Computed values

Task: estimate the HSE06 result for interstitial oxygen in low-density amorphous InGaZnO4 (4.75 g/cm³) (at a site where it rests at charge 0 as a peroxide ion, with O bonded to Ga at 1.84 Å, and O bonded to Zn at 1.90 Å, In at 2.18 Å) (remark: a learned potential made the glass; not checked against measurements, and a related check on crystals missed; the RPA puts such levels lower in energy; one site in one model).
Answer: (2-/0) charge transition level below the CBM 0.93 eV